Formula & Theory & Remark & Static dielectric constant \\
\hline
melt-quenched amorphous Zn$_{0.52}$Ga$_{0.38}$Si$_{0.1}$O$_{1.29}$ & r²SCAN & a learned potential made the glass & 10.7 \\
amorphous Ta41Hf33Ge26 oxide & r²SCAN & a learned potential made the glass & 13.3 \\
melt-quenched amorphous Ge$_{0.17}$Si$_{0.1}$As$_{0.19}$Te$_{0.54}$ & r²SCAN & a learned potential made the glass & 18.9 \\
melt-quenched amorphous hafnium yttrium zirconium oxynitride (Y/(Hf+Y+Zr) = 0.38, Zr/(Hf+Y+Zr) = 0.09, N/(N+O) = 0.23) & r²SCAN & a learned potential made the glass & 21.2 \\
melt-quenched amorphous Si$_{0.62}$Ge$_{0.17}$Zr$_{0.12}$Ti$_{0.09}$O$_{2}$ & r²SCAN & a learned potential made the glass & 5.35 \\
amorphous Si78P12Al10 oxide & r²SCAN & a learned potential made the glass & 3.96 \\
melt-quenched amorphous Al$_{0.29}$Si$_{0.27}$Mg$_{0.23}$K$_{0.21}$O$_{1.31}$ & r²SCAN & a learned potential made the glass & 7.03 \\
melt-quenched amorphous In$_{0.47}$Sn$_{0.21}$Zn$_{0.2}$Al$_{0.12}$O$_{1.5}$ & r²SCAN & a learned potential made the glass & 14.9 \\